DFT results

| Crystal | Space group | Theory | Unit-cell edge length a [angstrom] | Lattice parameter b [angstrom] | c-axis length [angstrom] | ρ_calc [g/cm³] | ⟨dNN⟩ [angstrom] | Lattice angle β of the conventional cell [°] |
|---|---|---|---|---|---|---|---|---|
| FeTi2S2Se2 | C2/m | PBEsol | 12.41 | 3.365 | 5.816 | 5.677 | 2.348 | 115.9 |